DFT results

We ran DFT-PBE on Pt₃NiGe₂Si₂ (Pm) (under biaxial strain of +1% in the (100) plane) and found that its DOS within ~0.2 eV of EF is 0.312 states/eV per atom, its ΔE vs. the undeformed cell is 1.958 meV/atom and its mean in-plane normal stress in the tension-positive convention is 1.775 GPa.
When PtAgCuAl (Pmmm) (uniaxial [010] strain of +1.6%) is calculated with DFT (r2SCAN), the DOS within ~0.2 eV of EF is 0.334 states/eV per atom, the average band velocity magnitude at EF is 7.903 10⁵ m/s, the ΔE vs. the undeformed cell is 0.757 meV/atom and the applied uniaxial stress (σ > 0 for tension) is 1.419 GPa.
We ran DFT-PBEsol on Bi₂RuScO₆ (R3) and found that its DOS within ~0.2 eV of EF is 0.428 states/eV per atom, its spin polarization near the Fermi level is -90.79 % and its highest spin moment of any atom is 0.736 μB.
We ran DFT-PBEsol on TiFe (Pm-3m) (remark: doubtful) and found that its DOS within ~0.2 eV of EF is 0.296 states/eV per atom.
We ran DFT-PBE on B1 InN (under biaxial strain of +0.75% in the (001) plane) (remark: doubtful) and found that its DOS within ~0.2 eV of EF is 0.019 states/eV per atom.
We ran DFT-PBE on Pt₂CuAl (P4/mmm) (uniaxial [110] strain of -1.5%) and found that its DOS within ~0.2 eV of EF is 0.206 states/eV per atom, its average band velocity magnitude at EF is 5.652 10⁵ m/s, its ΔE vs. the undeformed cell is 2.438 meV/atom and its applied uniaxial stress (σ > 0 for tension) is -3.693 GPa.
We ran DFT (r2SCAN) on Lu₂PtCoC₂ (Pmmm) and found that its DOS within ~0.2 eV of EF is 0.423 states/eV per atom.
We ran DFT-PBE on Ti₂Sn (P6₃/mmc) (under biaxial strain of +1% in the (0001) plane) (remark: doubtful) and found that its DOS within ~0.2 eV of EF is 0.619 states/eV per atom.
When CsTiF₃ (Pm3̄m) is calculated with DFT-PBE, the DOS within ~0.2 eV of EF is 0.701 states/eV per atom, the spin polarization near the Fermi level is 100 % and the highest spin moment of any atom is 1.513 μB.
When Ni₃Pd (Fm3̄m) (at 5 GPa) is calculated with DFT (r2SCAN), the DOS within ~0.2 eV of EF is 1.013 states/eV per atom, the average band velocity magnitude at EF is 3.647 10⁵ m/s, the spin polarization near the Fermi level is -71.63 % and the highest spin moment of any atom is 0.797 μB.
We ran revTPSS on IrCuAl6 (P-6m2) (at 2.5 GPa) and found that its DOS within ~0.2 eV of EF is 0.314 states/eV per atom.
When NiAl₂ (P3̄m1) is calculated with DFT (r2SCAN), the DOS within ~0.2 eV of EF is 0.374 states/eV per atom.
We ran AM05 on Ba2SbTaO6 (P4/mmm) and found that its DOS within ~0.2 eV of EF is 0.108 states/eV per atom.
When Zr₂GaBi (Amm2) is calculated with DFT-PBE, the DOS within ~0.2 eV of EF is 0.364 states/eV per atom and the average band velocity magnitude at EF is 3.631 10⁵ m/s.
When Bi4S3Te3 (Immm) (at 2 GPa) is calculated with r²SCAN+rVV10, the DOS within ~0.2 eV of EF is 0.610 states/eV per atom.
When CrFeB₈ (P2/m) (under biaxial strain of +1.2% in the (001) plane) is calculated with DFT-PBE (remark: doubtful: the average over energy may be far from the value at the Fermi level itself, and can even change the other way), the DOS within ~0.2 eV of EF is 0.175 states/eV per atom.
We ran DFT-PBEsol on ZrTiSe₄ (P2/m) and found that its DOS within ~0.2 eV of EF is 0.174 states/eV per atom.
We ran DFT-PBEsol on Hf₂TiNbN₄ (R3m) (under biaxial strain of +2% in the (0001) plane) and found that its DOS within ~0.2 eV of EF is 0.404 states/eV per atom and its mean in-plane normal stress in the tension-positive convention is 8.288 GPa.
We ran DFT-PBEsol on InAlNSb (R3m) and found that its DOS within ~0.2 eV of EF is 0.242 states/eV per atom.
We ran optB88-vdW on TaSiC₂ (R3m) and found that its DOS within ~0.2 eV of EF is 0.388 states/eV per atom and its average band velocity magnitude at EF is 3.634 10⁵ m/s.
When Eu₂SnTiO₆ (P4/mmm) is calculated with DFT (r2SCAN) (remark: doubtful), the DOS within ~0.2 eV of EF is 0.357 states/eV per atom and the spin polarization near the Fermi level is 87.61 %.
When fluorite-type NiSi₂ (+2% [111] uniaxial strain, lateral dimensions fixed) is calculated with DFT (LDA), the DOS within ~0.2 eV of EF is 0.293 states/eV per atom, the average band velocity magnitude at EF is 6.715 10⁵ m/s, the ΔE vs. the undeformed cell is 4.623 meV/atom and the applied uniaxial stress (σ > 0 for tension) is 5.450 GPa.
When a sheet of Hf₂VSe₆ is calculated with WC, the DOS within ~0.2 eV of EF is 0.535 states/eV per atom, the spin polarization near the Fermi level is 84.01 % and the highest spin moment of any atom is 1.208 μB.
We ran DFT (LDA) on Na (Im-3m) and found that its DOS within ~0.2 eV of EF is 0.413 states/eV per atom, its average band velocity magnitude at EF is 11.53 10⁵ m/s, its Voigt–Reuss–Hill shear modulus is 4.22 GPa, its Young's modulus E in the Hill approximation is 11.10 GPa, its single-crystal elastic constant C11 is 12.31 GPa and its single-crystal elastic constant C12 is 8.85 GPa. In the lab, it shows a shear modulus of 2.53 GPa (bcc, 298 K), a Young's modulus of 6.8 GPa (bcc), a C11 of 7.39 GPa (single crystal, 299 K, low reliability) and a C12 of 6.2 GPa (bcc, 298 K).